First-principles data

When 1T-TaS2 is calculated with r2SCAN+rVV10, the density of states within about 0.4 eV of the Fermi level is 0.453 states/eV per atom.